First-principles data

| Crystal | Space group | System | Theory | Remark | Result | experiment |
|---|---|---|---|---|---|---|
| monoclinic Mo2S5Se3W2 | Pm | +1.2% uniaxial strain parallel to [100] | GFN1-xTB (tight binding) | - | conduction-band effective mass 0.83 m0 | - |
| monoclinic Cu5Mo | Cm | - | PET-OMat-S (machine-learned potential) | without LO-TO splitting | highest phonon wavenumber at q = 0 (without LO–TO splitting) 248 1/cm | - |
| orthorhombic Hf2MgO5 | Cmcm | - | DFT (PBE) | - | volume per atom 13.4 A^3/atom | - |
| rhombohedral Al2C3Zr5 | R-3m | +3% uniaxial strain parallel to [11-20] | PBE+rVV10L | - | density of electronic states g(E) within roughly 0.2 eV on either side of the Fermi level 0.305 states/eV per atom | - |
| Ta2S5 | C2/m | - | MS2 | doubtful: it includes the strain energy of another functional's geometry | ΔEf -0.68 eV atom⁻¹ | - |
| Cd2HgS3 | P3m1 | +1% biaxial strain in the (0001) plane | DFT (PBE) | - | lattice strain perpendicular to the (0001) planes -0.818 % | - |
| rhombohedral Ge5Nb2Ta2W | R-3m | - | DFT (PBE) | - | volume per atom 18.0 A^3/atom | - |
| cubic SiTi | Fm-3m | -1% isotropic strain within the (001) plane | DFT-LDA | - | volume per atom 15.3 A^3/atom | - |
| trigonal C4Na4PdPt | P-3m1 | - | PET-OMat-S (machine-learned potential) | - | ΔEf -0.06 eV atom⁻¹ | - |
| trigonal Hf2Mo3N6W | P3m1 | +0.8% uniaxial strain parallel to [0001] | r2SCAN meta-GGA | - | density of electronic states g(E) within roughly 0.4 eV on either side of the Fermi level 0.386 states/eV per atom; strain energy per atom 1.210 meV atom⁻¹; axial stress under uniaxial loading (tensile positive) 4.746 GPa | - |
| monoclinic NiPd4PtSi3 | Pm | - | WC | - | calculated electronic band gap 0.00 eV | - |
| tetragonal GdMnSi2 | I41/amd | - | PBE+U | - | volume per atom 17.2 A^3/atom | - |
| TiSiO4 | R-3m | at 2 GPa | DFT (PBE) | - | relative volume change -1.770 % | - |
| tetragonal CrN2Zr | P4/mmm | - | HSE06 hybrid DFT | - | largest atomic spin magnetic moment 3.060 μ_B | - |
| orthorhombic O4SiSn | Cmmm | -3% isotropic strain within the (001) plane | DFT (PBE) | - | lowest optical phonon frequency at Γ (imaginary shown as negative) 123.9 1/cm; mean clamped-ion dielectric constant 4.091 | - |
| delafossite AgInO2 | R-3m | - | HSE06@PBE | - | calculated electronic band gap 1.51 eV | band gap 1.92 eV (α, delafossite) |